Simulation summary

Formula, Functional, Remark, Energy of adsorbed O [eV]
"Pt/Ru(0001) surface (T = 175 °C, p = 1000 Pa)", VASP (RPBE), counted from water less hydrogen, 1.92
Pt/Ir/Ru(0001) under −1.5% strain at 300 °C and 10000 Pa, RPBE, counted from water less hydrogen, 2.29